Calculated properties

Within LDA, Mg2CdGeO4 (P4mm) (remark: doubtful) is found to have an orientationally averaged effective hole mass (harmonic average) of 1.437 m₀.

Within PBEsol, HfSnS2Se2 (C2) is found to have an orientationally averaged effective hole mass (harmonic average) of 0.798 m₀, a Hill-averaged shear modulus GH of 6.97 GPa, a VRH-averaged elastic modulus E of 17.57 GPa, a Poisson's ratio from the Hill-averaged bulk and shear moduli of 0.261 and a speed of sound (longitudinal, polycrystalline) of 2.088 km s⁻¹.